Simulation summary

With PBEsol0, we obtain for GeSn2N4 (Pm) a calculated smallest direct gap of 2.236 eV.
Calculations on Sc2Y2AlN5 (R3m) with DFT (PBE) yield a calculated smallest direct gap of 1.115 eV.